## SrEuZnTe<sub>3</sub> in Cmcm
r2SCAN+rVV10 results
enthalpy of formation: -1.45 eV per atom